First-principles data

HSE06 predicts that YScInN3 [Cmmm] has a calculated smallest direct gap of 1.655 eV.